r2SCAN meta-GGA run on BaAuGe [P-6m2], (11-20) surface, 4.4 Å film finished: average nearest-neighbor distance = 2.752 Å, slab thickness between the outermost nuclei = 2.790 Å, shortest interatomic distance d_min = 2.472 Å
r2SCAN meta-GGA run on Cr9LiSi17 [C2] finished: largest local magnetic moment (spin contribution) = 0.711 μ_B
HISS run on Mg2Zn6S2Te5I [Cm], pair in the far arrangement finished: calculated HOMO-LUMO energy gap ΔE_HL = 1.930 eV
SevenNet-0 (machine-learned potential) run on Ti2Hf3C3N2 [R3m], neutral C vacancy (site 3 of 3), supercell size: 40 atoms, reference: pure elements finished: defect formation energy = 1.55 eV
vdW-DF3-opt2 run on InAlP2 [I-42d], Cd substituting for In, 1 in 8 finished: ΔE_sub = 1.10 eV
SCAN run on RaAlO6I [P312], neutral I self-interstitial, 27-atom simulation cell (remark: doubtful: the cell's symmetry or starting geometry may have kept it from a lower structure) finished: total spin moment m_s of the cell = 1 μ_B, largest local magnetic moment (spin contribution) = 0.513 μ_B
PET-OMat-S (machine-learned potential) run on intermetallic Ag2Pt3Cu3 [R-3m] finished: heat of formation = -0.03 eV per atom
DD-RSH-CAM run on Pb4S2SeTe [C2], neutral Pb self-interstitial, 32-atom simulation cell finished: calculated maximum bandgap in the neighbourhood of the Fermi energy = 0.292 eV, calculated HOMO-LUMO energy gap ΔE_HL = 0.292 eV